Computed values

[r²SCAN+U] Pb2Fe2O5 in I4/mmm, no. 139: V/N = 17.2 Å³ per atom
[r²SCAN+rVV10] CsAg2TaS4 in I-42m, no. 121: V/N = 26.0 Å³ per atom
[r²SCAN+rVV10] RbCaAs in P4/nmm, no. 129: V/N = 34.4 Å³ per atom
[vdW-DF3-opt2] LiLaO in P4/nmm: V/N = 17.3 Å³ per atom
[DFT (r2SCAN)] KBa2Ag6 in P6/mmm: V/N = 29.6 Å³ per atom
[r²SCAN+rVV10] Tl3Ag(SeO3)2 in P-3m1: V/N = 18.5 Å³ per atom
[DFT (PBE)] Ti2BS in P6_3/mmc, no. 194: V/N = 13.3 Å³ per atom
[DFT (PBE)] BaMnNiAs2 in P4/nmm, no. 129: V/N = 21.4 Å³ per atom
[r²SCAN+rVV10] K3Cu8S8 in C2/m, no. 12: V/N = 19.5 Å³ per atom
[DFT (r2SCAN)] Sr2Zn2O(BO3)2 in P-6, no. 174: V/N = 13.5 Å³ per atom
[r²SCAN+rVV10] Bi2InTe3Cl3 in R-3, no. 148: V/N = 31.8 Å³ per atom
[DFT (r2SCAN)] LaTiOsO6 in P2/c, no. 13: V/N = 13.4 Å³ per atom
[optB86b-vdW] SnSbAsTe in P2_1/m, no. 11: V/N = 28.2 Å³ per atom
[DFT (PBEsol)] RbK5O3 in P4/nmm, no. 129: V/N = 21.4 Å³ per atom
[DFT (r2SCAN)] V6IrSb in Pm-3, no. 200: V/N = 14.2 Å³ per atom
[r²SCAN+rVV10] RbAuCl3 in C2/m, no. 12: V/N = 28.8 Å³ per atom